{"compound": "Li2AgSbO4", "space_group": "P-6m2", "method": "PET-MAD-S 1.6 (machine-learned potential)", "remark": "without LO-TO splitting", "highest-frequency Γ mode without LO–TO splitting [1/cm]": 631}
{"compound": "Cu2CdSn", "space_group": "P-6m2", "system": "+2.4% biaxial strain in the (11-20) plane, other dimensions held", "method": "PET-OMat-S (machine-learned potential)", "strain-induced change in total energy [meV per atom]": 9.763, "mean in-plane stress σ∥ (positive = tensile) [GPa]": 3.244}
{"compound": "AlB2N3", "space_group": "C2/m", "method": "r2SCAN+rVV10", "remark": "doubtful", "hole conductivity effective mass (directional harmonic mean) [m_e]": 1.025}
{"compound": "PbSnPBi", "space_group": "R3m", "method": "DFT-PBE", "lattice parameter a [Å]": 4.885, "lattice parameter c [Å]": 20.26, "calculated density [g/cm^3]": 6.731, "mean NN distance [Å]": 2.809, "shortest bond length from Sn to its first coordination sphere [Å]": 2.824, "distance from Sn to its farthest first-shell neighbor [Å]": 3.046}